Simulation summary

gaseous Si(NSi2H6) (name: (disilylamido)silicon) was studied in G0W0@ωB97X-D3(BJ)//ωB97X-D3(BJ) (remark: not checked against measurements), where its binding energy of occupied level 13, counted from the highest, with levels of like energy grouped equals 26.2 eV.
Within G0W0@ωB97X-D3(BJ)//ωB97X-D3(BJ), gaseous MoO(OMe) (name: methoxooxomolybdenum) (remark: not checked against measurements) is found to have a binding energy of occupied level 13, counted from the highest, with levels of like energy grouped of 27.4 eV and a binding energy of occupied level 14, counted from the highest, with levels of like energy grouped of 30.8 eV.